DFT results

* a-InGaZnO4 cooled at a rate of 270 × 10¹² K/s, O atom (neighbours Zn at 1.88 Å (which has 4 O), Zn at 1.92 Å (4 O), Zn at 1.98 Å (4 O), Zn at 2.14 Å (5 O); 3.51 Å from the defect) at an O vacancy (charge 0; the missing O was bonded to 1 In, 1 Ga and 2 Zn; nearest metals Zn at 1.7 Å, Zn at 1.7 Å, Ga at 1.7 Å, In at 2.4 Å and In at 3.4 Å): r2SCAN with half a core hole (remark: such values missed their lab check; a learned potential made the glass; includes a lasting rearrangement of the glass) E_onset(with defect) − E_onset(without defect) for the same atom's O K-edge absorption -0.30 eV, O K-edge XAS spectral centroid relative to that of the same atom in the absence of the defect 0.12 eV
* stepped silicon (001)-(2×1) surface, rebonded SB edge structure, all other surface sites capped by Cl, reaction Cl* + H* → HCl(g) (recombinative desorption) at two neighbouring rebonded atoms at a step's foot (Si-Cl and Si-H), A = 4.73 nm² per surface cell: rev-vdW-DF2//r2SCAN+rVV10 (remark: r2SCAN+rVV10 missed its lab check on barriers; the saddle may be that of another motion) activation energy E_a 2.67 eV, reverse barrier from the adsorbed products 0.07 eV, maximum uphill energy along the full pathway through desorption, from any state to any later one 3.08 eV